Calculated properties

DFT (r2SCAN) gives Al3NP2 in Imm2 a mean electron effective mass of 0.36 m_e. DFT (r2SCAN) predicts that TiVWCo in Imm2 has a lattice constant a of 4.256 Å, a lattice constant b of 4.256 Å, a lattice constant c of 6.019 Å, a density of 10.40 g/cm³, a mean distance to the nearest neighbour of 2.606 Å and a mean distance from W to its 8 nearest neighbours of 2.606 Å. HSEsol gives Cl3Sn in C2/m (P = 4 GPa) (remark: doubtful: the cells may differ in a second way, such as a distortion that only some of them made, so their differences needn't come from the stated change) a calculated band gap of 2.70 eV. DFT (r2SCAN) predicts that BiIn2LaS3Te in Pm has a mean electron effective mass of 0.19 m_e. DFT (r2SCAN) predicts that MgNScZr2 in P4/mmm (+2.4% equibiaxial strain in (001), other strain components zero) has a mean distance to the nearest neighbour of 2.467 Å, a shortest distance from Mg to its first shell of neighbours of 3.222 Å and a longest distance from Mg to its first shell of neighbours of 3.274 Å. DFT (PBEsol) predicts that Ag2BaGeSSe3 in P1 ([100] axis strained uniaxially by -1%) (remark: doubtful: the gap is so narrow that the bands may be crossed or inverted) has a calculated smallest direct gap of 0.103 eV. PET-OMAD-S (machine-learned potential) predicts that CaZnAgGa in F-43m (remark: without LO-TO splitting) has a highest zone-center phonon frequency of 229 cm-1. DFT (PBEsol) predicts that GaNiO3 in P6_3/mmc ((11-20) plane strained biaxially by +1%) has a density of states within about 0.2 eV of the Fermi level of 0.259 states/eV per atom, a spin polarisation near the Fermi level of 99.37 %, a largest spin moment on one atom of 0.769 μB, an energy relative to the unstrained cell of 1.205 meV/atom and a mean in-plane stress, positive in tension of 1.808 GPa. TM gives MgCd2Zn2S5 in Imm2 (remark: doubtful: it includes the strain energy of another functional's geometry) a formation energy of -0.83 eV/atom. DFT (r2SCAN) predicts that BiO8SbSc2 in Cmmm (remark: without LO-TO splitting) has a highest zone-center phonon frequency of 744 cm-1. hybrid DFT (HSE06) gives C6Si5Sn in P1 a formation energy of 0.39 eV/atom. DFT (PBEsol) predicts that ordered Sn0.2Ge0.7Si0.1 in Imm2 has a formation energy of 0.04 eV/atom.